Simulation summary

formula, space group, case, method, remark, result
Al (aluminum), No. 225, "free-standing [100] nanowire (d = 1.03 nm), 21 atoms per unit cell", RPBE on rescaled r2SCAN geometries, -, N(EF) 0.790 states/(eV atom)
CoSi (cobalt monosilicide), No. 198, "free-standing [100] nanowire (d = 0.43 nm), 6 atoms per unit cell, composition Co3Si3", RPBE on rescaled r2SCAN geometries, partly reconstructed from the ideal cut; functionals differ widely on its moments, N(EF) 1.05 states/(eV atom)
CoAl (cobalt aluminide), No. 221, "freestanding 3.99-nm-thick (110)-oriented thin film, number of atomic layers N = 20", r2SCAN on rescaled PBEsol geometries, -, N(EF) 0.328 states/(eV atom)
RuAl (ruthenium aluminide), No. 221, "freestanding 1.9-nm-thick (110)-oriented thin film, number of atomic layers N = 9", r2SCAN, "magnetic here, unlike the bulk, perhaps spuriously; functionals differ widely on its moments", N(EF) 0.796 states/(eV atom)
IrSi (iridium monosilicide), No. 62, "randomly located iridium vacancy defects (V_Ir), c = 6.0/100 per lattice site, or 12% relative to Ir sites only", PBEsol, -, N(EF) 0.30 states/(eV atom)
NiAl (nickel monoaluminide), No. 221, "random distribution of interstitial carbon, 11.8 defects/100 lattice sites, MLIP-chosen starting site", r2SCAN on PBEsol geometries, "the interstitials may not be on their most stable site; many interstitials left their starting site; many defects may have changed form on relaxing; a cell changed shape, which a film might not allow", N(EF) 0.35 states/(eV atom)
Al3Zr (zirconium trialuminide), No. 139, "random distribution of interstitial oxygen, tetragonal D0_23, ratio of defects to lattice sites 5.8:100", r2SCAN on PBEsol geometries, -, N(EF) 0.29 states/(eV atom)
NiSi (nickel monosilicide), No. 62, "randomly located silicon vacancy defects (V_Si), c = 3.1/100 per lattice site, or 6% relative to Si sites only", PBEsol, "a cell changed shape, which a film might not allow", N(EF) 0.27 states/(eV atom)
Cu (copper), No. 225, "freestanding 1.14-nm-thick (110)-oriented thin film, number of atomic layers N = 9", RPBE on rescaled r2SCAN geometries, -, N(EF) 0.299 states/(eV atom)
TiSi2, Fddd, "randomly placed P atoms on Si sites, 6.2 per 100 lattice sites, or 9% of the Si sites", LDA on PBEsol geometries, -, N(EF) 0.30 states/(eV atom)
PdAl, P213, "randomly placed Al atoms on Pd sites, 6.2 per 100 lattice sites, or 12% of the Pd sites", r2SCAN on PBEsol geometries, -, N(EF) 0.25 states/(eV atom)
Co (cobalt), No. 194, "freestanding 2.97-nm-thick (0001)-oriented thin film, number of atomic layers N = 15", RPBE on rescaled PBEsol geometries, -, N(EF) 0.948 states/(eV atom)
Ta (tantalum metal), No. 229, "freestanding 2.98-nm-thick (100)-oriented thin film, number of atomic layers N = 18", PBEsol on rescaled r2SCAN geometries, -, N(EF) 1.04 states/(eV atom)
ZrN (zirconium mononitride), No. 225, "free-standing [111] nanowire (d = 0.44 nm), 10 atoms per unit cell, composition Zr5N5", PBEsol on rescaled r2SCAN geometries, -, broadened density of states at the Fermi level (EF in the band gap) 0.0210 states/(eV atom)
TiN (titanium mononitride), No. 225, "freestanding 0.45-nm-thick (110)-oriented thin film, number of atomic layers N = 3", RPBE on rescaled r2SCAN geometries, -, N(EF) 0.557 states/(eV atom)
Ir (iridium), No. 225, "freestanding 0.27-nm-thick (110)-oriented thin film, number of atomic layers N = 2", PBEsol + non-self-consistent spin-orbit coupling on rescaled r2SCAN geometries, -, N(EF) 1.09 states/(eV atom)
CoSi2 (cobalt disilicide), No. 225, "randomly distributed P_Si substitutional defects, c = 5.8/100 per lattice site, or 9% relative to Si sites only", PBEsol, -, N(EF) 0.29 states/(eV atom)
TaAs (tantalum arsenide), No. 109, "free-standing [100] nanowire (d = 0.8 nm), 10 atoms per unit cell, composition Ta5As5", r2SCAN, -, N(EF) 0.160 states/(eV atom)
Mo (molybdenum), No. 229, "freestanding 0.73-nm-thick (111)-oriented thin film, 8-atomic-layer slab, ordered H adsorption on the top side at a coverage of 5.8 × 10¹⁴ atoms/cm²", RPBE on rescaled r2SCAN geometries, -, Fermi-level DOS normalized per conductor atom 0.816 states/(eV atom)
Os (osmium), No. 194, "freestanding 4.1-nm-thick (0001)-oriented thin film, number of atomic layers N = 19", PBEsol on rescaled r2SCAN geometries, a lower magnetic state may have been missed, N(EF) 0.647 states/(eV atom)
Al1 Ir1, No. 221, "free-standing [110] nanowire (d = 0.49 nm), 6 atoms per unit cell, composition Al3Ir3", r2SCAN, "magnetic here, unlike the bulk, perhaps spuriously; functionals differ widely on its moments; its moments gain little, and may vanish with more k-points", N(EF) 0.356 states/(eV atom)
Al1 Sc1, No. 221, "randomly located aluminum vacancy defects (V_Al), c = 6.1/100 per lattice site, or 12% relative to Al sites only", PBEsol, -, N(EF) 0.60 states/(eV atom)
Al5 Mo1, No. 167, "randomly located molybdenum vacancy defects (V_Mo), c = 6.2/100 per lattice site, or 38% relative to Mo sites only", r2SCAN on PBEsol geometries, -, N(EF) 0.31 states/(eV atom)
Mo3Al, Pm-3n, "randomly placed Al vacancies, 12.0 per 100 lattice sites, or 48% of the Al sites", LDA on PBEsol geometries, -, N(EF) 0.84 states/(eV atom)